the bimolecular gas-phase abstraction step SiCl₃ + WOCl₄ → SiCl₄ + WOCl₃ was studied in PW6B95-D3(BJ)//ωB97X-D3(BJ) (remark: the same calculation in ωB97M-V missed its lab check on transition metals' reaction enthalpies; strong spin-orbit coupling is left out), where its reaction enthalpy at 298 K equals -163.9 kJ/mol.
the gas-phase reaction Zr(N(CH3)2)4 → ZrH(N(CH3)2)3 + CH3NCH2 was studied in r2SCAN-D4//PBE0-D3(BJ) (remark: not checked against measurements), where its reaction enthalpy at 298 K equals 191.7 kJ/mol.
the gas-phase reaction SiI(CH3)3 → C2H6 + SiICH3 was studied in r2SCAN+rVV10//PBE0-D3(BJ) (remark: not checked against measurements), where its reaction enthalpy at 298 K equals 255.9 kJ/mol.
Within r2SCAN-D4//PBE0-D3(BJ), the gas-phase reaction Al(N(CH3)2)2(MeCp) → Al(cyclo[C(CH2)CHCHCHCH])(N(CH3)2) + HN(CH3)2 (remark: not checked against measurements) is found to have a reaction enthalpy at 298 K of 224.7 kJ/mol.
Within ωB97M-V//ωB97X-D3(BJ), the gas-phase reaction C6H5NH2 + cyclo[NHSiH2NHSiH2] → C6H5NHSiH2NHSiH2NH2 (second reactant: a molecular model of a silazane ring of two Si; surface modeled: silicon nitride) (remark: not checked against measurements; a structure keeps a stray imaginary mode) is found to have a reaction enthalpy at 298 K of -102.4 kJ/mol, a Gibbs energy of reaction at 100 °C and 1 bar of -43.6 kJ/mol, a Gibbs energy of reaction at 200 °C and 1 bar of -26.8 kJ/mol, a Gibbs energy of reaction at 300 °C and 1 bar of -10.1 kJ/mol and a Gibbs energy of reaction at 400 °C and 1 bar of 6.6 kJ/mol.
Within CCSD(T)//PBE0-D3(BJ), the gas-phase reaction Ga(OEt)3 + NH3 → Ga(NH2)(OEt)2 + EtOH (remark: not checked against measurements) is found to have a reaction enthalpy at 298 K of 19.4 kJ/mol.
Within r2SCAN-D4//PBE0-D3(BJ), the gas-phase reaction P(NiPr2)3 → PH(NiPr2)2 + iPrN=CMe2 (remark: not checked against measurements) is found to have a reaction enthalpy at 298 K of 48.2 kJ/mol.
Within ωB97M(2)//PBE0-D3(BJ), the gas-phase reaction Rh(allyl)(chd) + NH3 → Rh(NH2)(chd) + propene (chd: 1,3-cyclohexadiene) (remark: not checked against measurements) is found to have a reaction enthalpy at 298 K of 85.7 kJ/mol.
Within r2SCAN-D4//PBE0-D3(BJ), the gas-phase reaction SiH2I2 → SiI2 + H2 is found to have a reaction enthalpy at 298 K of 140.7 kJ/mol.
Within r2SCAN-D4//PBE0-D3(BJ), the gas-phase reaction cyclo[CH2CH2CH2CH2CH2CH2] → cyclo[CH2CH2CH2CH2CHCH] + H2 (remark: not checked against measurements) is found to have a reaction enthalpy at 298 K of 121.6 kJ/mol.
the gas-phase reaction ZnH(OH) → Zn + H2O was studied in ωB97M-V//PBE0-D3(BJ) (remark: not checked against measurements), where its reaction enthalpy at 298 K equals 27.9 kJ/mol, its Gibbs energy of reaction at 298 K and 1 bar equals -2 kJ/mol, its Gibbs energy of reaction at 500 K and 1 bar equals -21 kJ/mol and its Gibbs energy of reaction at 700 K and 1 bar equals -41 kJ/mol.
Within PW6B95-D3(BJ)//ωB97X-D3(BJ), the gas-phase abstraction Co(tmeda)Cl2 + CH3 → Co(CH3N(CH3)CH2CHN(CH3)CH3)Cl2 + CH4 (tmeda: tetramethylethylenediamine) (remark: the same calculation in ωB97M-V missed its lab check on transition metals' reaction enthalpies; spin-contaminated) is found to have a reaction enthalpy at 298 K of -66.5 kJ/mol.